DFT results

| Formula | Symmetry | Method | Remark | ΔH_f [eV per atom] |
|---|---|---|---|---|
| alpha-Sr2VO4 | I4/mmm, No. 139 | LDA | doubtful: it includes the strain energy of another functional's geometry | -3.16 |
| Lu4N2O3 | C2/m, No. 12 | r2SCAN+D3(BJ)-ATM | doubtful: it includes the strain energy of another functional's geometry | -2.87 |